Task: estimate the r²SCAN+rVV10 result for orthorhombic SrZnSnSe₄ [Ama2].
Answer: maximum Brillouin figure of merit n⁷p²/(ρv) 1640 10⁻⁹ m² s/kg, pressure dependence of the mean index of refraction d⟨n⟩/dP 33.93 10⁻³ per GPa, largest stress-optical coefficient 24.79 per TPa and highest AO figure of merit for longitudinal acoustic waves 53.89 10⁻¹⁵ s³/kg